Simulation summary

Formula & Space group & Case & Method & Remark & Result \\
\hline
amorphous In-Zn oxide (In:Zn = 1:5) & - & O atom (neighbours Zn at 1.98 Å (which has 4 O), Zn at 1.98 Å (5 O), Zn at 2.10 Å (4 O), In at 2.22 Å (5 O)), defect-free, quenched sample 1, 1 eV broadening, energy scale calibrated to ZnO's measured peak & LAK with a full core hole on r2SCAN geometries & not checked against measurements; a learned potential made the glass & O K-edge XANES peak height (absolute cross section, peak 1 of 3) 1.14 Mb; maximum cross-section σ_max of O K-edge absorption peak 2 of 3 0.50 Mb; O K-edge XANES intensity at the top of peak 3 of 3 (as a cross section) 0.53 Mb \\
TaSi2 & P6222, #180 & V dissolved, rich limits from the elemental reference phases or the onset of spontaneous vacancy formation, neglecting secondary compound phases & optB86b-vdW on r2SCAN geometries & the same calculation in r2SCAN missed its lab check; this route is in doubt & Ta-rich equilibrium activation enthalpy of diffusion via V_Ta, with its most stable site as the zero of energy 8.42 eV; activation energy for Ta-vacancy-mediated diffusion at equilibrium under Si-rich conditions, referenced to the most stable site 7.06 eV \\